First-principles data

formula & space group & case & method & ambipolar charge-carrier mobility (μ$_{amb}$) [cm²/Vs] \\
\hline
GeSi7C8 & Pmm2 & carriers: both & PBEsol, with HSE06's band energies & 591 \\